Computed values

orthorhombic SnSi5C6 in #25, neutral Sn vacancy (V_{Sn}), 48-atom host supercell, chemical potentials taken from the elemental phases | SevenNet-l3i5 (machine-learned potential) | energy of formation 3.4 eV
tetragonal In3Ga4Sb7 in #119, neutral Sb vacancy (V_{Sb}) (site 2 of 4), 28-atom host supercell, chemical potentials taken from the elemental phases | HSE (remark: doubtful: it includes the strain energy of another functional's geometry) | energy of formation 2.7 eV